formula  space group  system  method  remark  result  measured
Ti5Ga2C3  R-3m  -  r²SCAN+SOC  -  electronic density of states near the Fermi level (within about 0.4 eV) 0.317 states/eV per atom  -
Sr8AuAs5  I-4  V_As^{0} defect (site 2 of 2), 28-atom cell  r2SCAN  -  mean outward NN displacement Δr around the defect 0.093 Å; maximum change in position of a host atom 0.269 Å  -
ordered Hf0.25Ti0.75Ge0.5Si1.5  C2  -  HSEsol  -  electronic density of states near the Fermi level (within about 0.4 eV) 0.276 states/eV per atom  -
CeTi2O6  P-31m  (11-20) surface, 10.1 Å film  MGGAC  -  calculated band gap 2.1 eV  bulk CeTi2O6 (C2/m): band gap = 2.7 eV
LiNbWO6  P-421m  neutral W-on-Li antisite, 36-atom cell, from the pure elements  HSE06  doubtful: it includes the strain energy of another functional's geometry  E_form 4.3 eV  -
Cd2ZnS2Te  P3m1  (11-20) surface, 4.1 Å film  HSE06  -  calculated band gap 3.1 eV  -
CrB-type NbB  Cmcm  -  r²SCAN-L  -  electronic density of states near the Fermi level (within about 0.4 eV) 0.249 states/eV per atom  -
(11-20)-oriented Mg6Pd2Zn surface  P-3m1  9.2 Å film  TM  doubtful: it includes the strain energy of another functional's geometry  surface energy σ 1.1 J m⁻²  -
(100)-oriented Mg2TaN3 surface  Cmc21  15.2 Å film  HSE06  -  IP 5.4 eV  -
Mg7In  P-6m2  -  PBEsol+D3(BJ)  doubtful: it includes the strain energy of another functional's geometry  formation energy from the elements 0.0 eV/atom  -
TlCuBiCl6  C2  -  PBEsol  -  calculated band gap 0.3 eV  -
ordered In1.5Al0.5NP  Amm2  V_N^{0} defect (next to 4 In), 32-atom cell, from the pure elements  SevenNet-l3i5 (machine-learned potential)  -  E_form 0.3 eV  -
ScPt2Ag  I4/mmm  Cu_Ag defect, 1 in 8  r2SCAN  -  electronic density of states near the Fermi level (within about 0.4 eV) 0.331 states/eV per atom  -
Pt4Au  -  (101) film, about 10 Å thick ({531} on the underlying cubic axes), with Pd for the outermost Pt  rev-vdW-DF2  -  electronic density of states near the Fermi level (within about 0.2 eV) 1.487 states/eV per atom  -
(010)-oriented ordered Cs0.2K0.8H surface  C2/m  8.1 Å film  HSE06  -  IP 3.9 eV  -
Ti4NbW3Cu4  I4mm  -  r2SCAN  -  speed of sound (shear waves, polycrystal) 2.585 km s⁻¹; θD from the mean sound velocity 351.8 K  -
(11-20)-oriented In2GaNSb2 surface  P3m1  10.3 Å film  r2SCAN  -  surface energy σ 0.1 J m⁻²  -
Na2GaI3  Immm  Br substituting for I (site 2 of 2), 1 in 27  HSE06  -  calculated largest energy gap near the Fermi level 3.276 eV; calculated occupied-unoccupied gap 3.276 eV  -
Tl2GeF6 (thallium hexafluorogermanate)  P-3m1  (11-20) facet, 5.8 Å film  HSE06  -  IP 8.2 eV  -
USeTe  Pnma  -  PBEsol  -  lattice parameter along the a axis 7.717 Å; b 4.163 Å; length of lattice vector c 9.148 Å; ρ 10.05 g/cc; average nearest-neighbor distance 2.956 Å; minimum nearest-neighbour distance 2.841 Å  -
(11-20)-oriented ScAgTe2 surface  P-3m1  10.4 Å film  PBEsol  -  surface energy σ 0.6 J m⁻²  -
(100)-oriented Ni2MnGa surface  I4/mmm  7.5 Å film  PBEsol  -  total magnetic moment per atom 1.1 μB per atom  -
(100)-oriented Tl3ClBr2 surface  Immm  11.5 Å film  LDA  -  calculated band gap 1.9 eV  -
ScTi2Al4  I4/mmm  -  LDA  -  electronic density of states near the Fermi level (within about 0.4 eV) 0.936 states/eV per atom  -
TiCrN2  P-3m1  Sn_Cr defect (site 1 of 2), 1 in 12  PBEsol+DMFT  not the ground state  largest local d moment surviving at long times in the paramagnet 2.913 μ_B; maximum instantaneous local moment of a d shell 3.137 μ_B  -
(110)-oriented Ca3ZrPd4 surface  P4/mmm  7.2 Å film  HSE06  doubtful: it includes the strain energy of another functional's geometry  surface energy σ 0.9 J m⁻²  -
CeIrGe3  I4mm  -  HSE06  -  total magnetic moment per atom 0.2 μB per atom  -
(100)-oriented NiAgCu2 surface  I4/mmm  9.3 Å film  TM  -  electronic density of states near the Fermi level (within about 0.2 eV) 0.565 states/eV per atom  -
(110)-oriented cubic double perovskite Ba2YMoO6 surface  -  5.9 Å film  BEEF-vdW  -  electronic density of states near the Fermi level (within about 0.2 eV) 0.615 states/eV per atom  -
Hf3Fe2In3  P31m  Ge_In defect, 1 in 9  r2SCAN  -  electronic density of states near the Fermi level (within about 0.4 eV) 0.675 states/eV per atom  -
(11-20)-oriented VTa2NbC4 surface  R-3m  6.2 Å film  HSE06  -  work function 4.2 eV  -
CsKCdSn  Amm2  V_K^{0} defect, 32-atom cell, from the pure elements  r²SCAN+D3(BJ)  -  E_form 1.1 eV  -